1. hexagonal Li2HfN2 (lithium hafnium nitride) [P63/mmc]: DFT-PBEsol total magnetic moment per atom 0.00 Bohr magnetons per atom
2. orthorhombic Sr2YAlO5 (strontium yttrium aluminum oxide) [Imma]: DFT-r2SCAN total magnetic moment per atom 0.00 Bohr magnetons per atom
3. hexagonal Ac2CoSi (actinium cobalt silicide) [P-6m2]: r2SCAN+rVV10 (remark: the magnetic order is undecided) total magnetic moment per atom 0.00 Bohr magnetons per atom
4. trigonal C3In2N6 [P321]: DFT-r2SCAN total magnetic moment per atom 0.00 Bohr magnetons per atom
5. TlAl3N4 [Pmn21]: DFT-r2SCAN total magnetic moment per atom 0.00 Bohr magnetons per atom
6. cubic NaBi12O20 (sodium bismuth oxide) [I23]: DFT-r2SCAN (remark: the magnetic order is undecided) total magnetic moment per atom 0.08 Bohr magnetons per atom
7. cubic Tm6Ni16Si7 (thulium nickel silicide) [Fm-3m]: DFT-r2SCAN (remark: 4f moments left out) total magnetic moment per atom 0.00 Bohr magnetons per atom
8. BeZnAsI [P21/m]: r2SCAN+rVV10 total magnetic moment per atom 0.00 Bohr magnetons per atom
9. Sc10Ge6N [P-31m]: DFT-r2SCAN total magnetic moment per atom 0.00 Bohr magnetons per atom
10. trigonal Dy2O4 [P-3m1]: DFT-r2SCAN (remark: 4f moments left out) total magnetic moment per atom 0.00 Bohr magnetons per atom
11. LiY2I3 [I4/mmm]: DFT-r2SCAN total magnetic moment per atom 0.00 Bohr magnetons per atom
12. triclinic CoNi7Si8 (cobalt nickel silicide) [P-1]: DFT-r2SCAN total magnetic moment per atom 0.00 Bohr magnetons per atom